Formula, Space group, Case, Functional, Remark, Result
Ga2GeO5, Pnnm, n-type carriers, r2SCAN with spin–orbit coupling, -, thermoelectric power at 900 K and a carrier density of 1e+18 cm⁻³ -490 μV/K; thermoelectric power at 900 K and a carrier density of 1e+19 cm⁻³ -294 μV/K; thermoelectric power at 900 K and a carrier density of 1e+20 cm⁻³ -122 μV/K
Rb2PdI2Br4, I4/mmm, holes, r2SCAN with spin–orbit coupling, "The undoped crystal's own electrons and holes change the coefficient by 10 μV/K or more up to 10¹⁸ per cm³ at 300 K, up to 10¹⁹ at 600 K and up to 10²⁰ at 900 K, and the second set's often at heavier doping and lower temperature too. Those values, of which some even have their sign reversed, hang on the gap, and on giving electrons and holes the same relaxation time. r2SCAN usually makes a gap too narrow. HSE06 gives these bands a gap of 0.85 eV", thermoelectric power at 300 K and a carrier density of 1e+18 cm⁻³ 483 μV/K; thermoelectric power at 300 K and a carrier density of 1e+19 cm⁻³ 314 μV/K; thermoelectric power at 300 K and a carrier density of 1e+20 cm⁻³ 153 μV/K; thermoelectric power at 300 K and a carrier density of 1e+21 cm⁻³ 57 μV/K